{"compound": "loss of CO from LaCl3(CO) to give LaCl3 in the gas phase", "method": "ωB97M-V//ωB97X-D3(BJ)", "remark": "not checked against measurements", "bond dissociation energy (BDE) at 0 K [eV]": 0.46}
{"compound": "the gas-phase dissociation Cr(CO)4(PH3) → Cr(CO)4 + PH3", "method": "PBE0-D3(BJ)//ωB97X-D3(BJ)", "remark": "not checked against measurements", "bond dissociation energy (BDE) at 0 K [eV]": 1.46}